α-cristobalite SiO2(101) with 4.9 single silanols per nm², reaction O-H* + SiHCl3 → O-SiCl3* + H2 (first ligand exchange), 1.63 nm² cell
functional: r2SCAN+rVV10
ZPE(TS) − ZPE(adsorbed reactants): -0.09 eV
ZPE contribution to the barrier height measured from the separated reactants: -0.08 eV
ZPE(adsorbed pre-reaction complex) − ZPE(separated reactants): 0.01 eV
reaction zero-point energy change ΔZPE (infinitely separated reactants to infinitely separated products): -0.20 eV

Ir(111) clean surface, reaction AlHMe2 → AlMe2* + H* (dissociative adsorption), in-plane supercell area 1.02 nm²
functional: r2SCAN+rVV10
remark: the saddle covers only a later part of the step; the saddle may be that of another motion
ΔZPE of the activation barrier, relative to the path's initial state: -0.01 eV
zero-point vibrational energy (ZPVE) correction to the TS energy, relative to the separated reactants: 0.08 eV